DFT results

Mg3Ga2Se6 in R3 by r2SCAN+rVV10 → Vzz(Mg) -1.28 ×10²¹ V/m², EFG asymmetry (Mg) 0.20, absolute value of eQV_zz/h at the magnesium nucleus 6.15 MHz, highest Mg NQR frequency 1.83 MHz
Ti4VIr3 in Pmmm, #47 by r²SCAN → magnetic moment at the V site 0.60 μ_B